Simulation summary

Compound; Symmetry; Method; Permittivity at 633 nm (ε1); Permittivity at 633 nm (ε2)
CaLaMg2In2; P-3m1; DFT (r2SCAN); -0.10; 16